ordered MoSe1.75Te0.25 in Pm, +4.5% biaxial strain parallel to (001); GFN1-xTB (tight binding) (remark: doubtful: it relaxed to a cell whose proportions differ from the given one's by over 8%); harmonic mean of the directional hole effective masses: 0.388 m₀; ΔE vs. the undeformed cell: 34.20 meV/atom; avg. in-plane stress (+ = tension): 5.658 GPa
TaW3S8 in Cm, -1% biaxial strain parallel to (100); DFT (LDA); ΔE vs. the undeformed cell: 3.381 meV/atom; avg. in-plane stress (+ = tension): -3.183 GPa
NbPtSSe3 in P3m1; PBE+D3(BJ); crystallographic density Dx: 7.539 g/cm^3; average distance from each atom to its closest neighbor: 2.518 angstrom; cell parameter a: 3.565 angstrom; lattice parameter c: 11.14 angstrom; Nb-site bond length averaged over the 6 nearest neighbours: 2.569 angstrom
TiPt4Te6Se4 in P3m1, +2.4% biaxial strain parallel to (0001); DFT (LDA) (remark: doubtful); electronic DOS in a window of about ±0.4 eV centered on the Fermi energy: 0.406 states/eV per atom
K2TeCl3Br3 in R3m; HSE03; computed direct band gap: 2.999 eV
body-centered tetragonal elemental tin in I4/mmm, optimized from an Immm cell; WC; electronic DOS in a window of about ±0.2 eV centered on the Fermi energy: 0.563 states/eV per atom; mean carrier speed at the Fermi energy: 14.54 10⁵ m/s
PdWS2Se2 in P2/m; rev-vdW-DF2; crystallographic density Dx: 7.011 g/cm^3; average distance from each atom to its closest neighbor: 2.458 angstrom; cell parameter a: 5.669 angstrom; unit-cell edge length b: 3.342 angstrom; lattice parameter c: 6.405 angstrom; lattice parameter β (conventional cell): 90.78 °
zinc-blende aluminium arsenide in F-43m; MACE-MPA-0 (machine-learned potential); transverse acoustic velocity vT in polycrystalline form: 3.123 km s⁻¹; θD^el: 364.1 K [experiment: Debye temperature 416 K (single crystal)]